Ru2TiSb in I4/mmm, (100) surface | r2SCAN+rVV10 | work function Φ 4.26 eV